First-principles data

| formula | case | method | remark | vertical charge transition level above the VBM of amorphous InGaZn4O7 (charge +1 → +2) [eV] | structural relaxation energy after vertical charging, q = +1 to q = +2 [eV] | ΔQ = (Σ m_i ΔR_i²)^½ between charge states +2 and +1 [amu^½ Å] |
|---|---|---|---|---|---|---|
| interstitial-type In defect near the boundary of non-crystalline HfO2 on non-crystalline InGaZn4O7 | 2.7 Å into the amorphous HfO2 from interface 1, bonded to 5 O at charge +3, bonded to 2 Hf + 3 O at charge +1 | hybrid DFT (HSE06) | one site in one model; one charge is only metastable; not converged with the cell's size; this method missed its lab check; includes rebonding | 1.34 | 1.27 | 5.3 |